compound, space group, system, method, calculated bandgap energy [eV]
Cu2ThSb2, P-3m1, on the lattice of Na2ThSb2, GGA-PBEsol, 0.4